First-principles data

Compound	Symmetry	System	Theory	Result	observed
Zn2AsI	I-42d	-	r²SCAN	calculated density 5.06 g/cc; E_compound − E_competing phases -3 meV atom⁻¹; E_coh 2.18 eV/atom	-
rhombohedral niobium vanadium fluoride NbVF6	R-3, rhombohedral	-	r2SCAN+rVV10	calculated density 4.02 g/cc; E_compound − E_competing phases 14 meV atom⁻¹; E_coh 5.31 eV/atom	-
orthorhombic Ni2Ge3O8	Cmce, orthorhombic	-	r2SCAN+U	calculated density 5.72 g/cc; E_compound − E_competing phases 77 meV atom⁻¹	-
monoclinic nickel boride Ni5B2	C2/c, monoclinic	-	r²SCAN	calculated density 8.26 g/cc; E_compound − E_competing phases 0 meV atom⁻¹; E_coh 5.35 eV/atom; density of states at the Fermi level 0.46 per eV per atom	-
monoclinic Fe-Pd compound Fe3Pd4	C2/m, monoclinic	-	r²SCAN	calculated density 10.09 g/cc; E_compound − E_competing phases 35 meV atom⁻¹; E_coh 4.45 eV/atom; density of states at the Fermi level 0.53 per eV per atom	-
trigonal Mn3Se2S4	P3m1, trigonal	-	r²SCAN	calculated density 4.07 g/cc; E_compound − E_competing phases 18 meV atom⁻¹; E_coh 3.69 eV/atom; density of states at the Fermi level 0.08 per eV per atom	-
monoclinic magnesium manganese tantalum oxide Mg2MnTa2O8	C2/c, monoclinic	-	r2SCAN+U	calculated density 6.64 g/cc; E_compound − E_competing phases 9 meV atom⁻¹	-
monoclinic magnesium aluminum oxide MgAl10O16	P2/m, monoclinic	-	r²SCAN	calculated density 3.67 g/cc; E_compound − E_competing phases 56 meV atom⁻¹; E_coh 6.32 eV/atom	-
rocksalt potassium iodide	-	-	r2SCAN+rVV10	calculated density 3.21 g/cc; E_coh 2.88 eV/atom	density 3.13 g/cm³ (cubic, specific gravity), cohesive energy 125.1 kcal/mol
trigonal lithium barium telluride Li2BaTe2	P-3m1, trigonal	-	r²SCAN	calculated density 4.27 g/cc; E_compound − E_competing phases 18 meV atom⁻¹; E_coh 3.49 eV/atom	-
tetragonal Mn-Fe-Al compound MnFeAl2	P4/mmm, tetragonal	no spin	r²SCAN	calculated density 5.81 g/cc; E_coh 3.71 eV/atom; density of states at the Fermi level 1.408 per eV per atom	-
ScIr3B2	P6/mmm	-	r²SCAN	calculated density 13.85 g/cc; E_compound − E_competing phases 57 meV atom⁻¹; E_coh 6.98 eV/atom; density of states at the Fermi level 0.15 per eV per atom	-
monoclinic tetraphosphorus pentasulfide (P4S5)	P21/m, monoclinic	-	r2SCAN+D4	calculated density 2.26 g/cc; E_compound − E_competing phases 19 meV atom⁻¹	density 2.26 g/cm³ (β, single crystal, X-ray density, X-ray diffraction)
rhombohedral Nd-Th compound Nd2Th3	R-3m, rhombohedral	-	r²SCAN	calculated density 9.82 g/cc; E_compound − E_competing phases 16 meV atom⁻¹; density of states at the Fermi level 1.28 per eV per atom	-
olivine-type sodium fluoroberyllate	-	-	r2SCAN+rVV10	calculated density 2.58 g/cc; E_compound − E_competing phases -25 meV atom⁻¹; E_coh 4.66 eV/atom	density 2.47 g/cm³
rhombohedral Fe-Co-Al compound Fe2Co2Al	R-3m, rhombohedral	-	r²SCAN	calculated density 7.43 g/cc; E_compound − E_competing phases 17 meV atom⁻¹; E_coh 4.78 eV/atom; density of states at the Fermi level 0.36 per eV per atom	-